Simulation summary

1. gaseous Te(iPr)2⁻, doublet, in loosely held pieces, anion of: diisopropyltellurium: ωB97X-D3(BJ) (remark: the ion is at best metastable) shortest Te-C distance 2.166 Å
2. gaseous TeMe2⁻, doublet, anion of: dimethyltellurium: ωB97X-D3(BJ) (remark: the ion is at best metastable) shortest Te-C distance (center to ligand) 2.157 Å, longest Te-C distance (center to ligand) 2.621 Å, C-Te-C angle 79 degrees
3. gaseous TeMe(iPr): PBE0-D3(BJ) shortest Te-C distance (centre to ligand) 2.137 Å, longest Te-C distance (centre to ligand) 2.165 Å, intrinsic atomic orbital charge on the central Te 0.24 e, Bader charge on the central Te 0.38 e